First-principles data

compound & space group & system & functional & computed bandgap energy [eV] \\
\hline
CdGe2I6 & P-3m1 & +0.75% shear strain between [11-20] and [1-100] & HSE06@PBE & 2.50 \\
Ga3NO3 & P63/m & +0.5% biaxial strain in the (0001) plane & GGA-PBEsol & 0.00 \\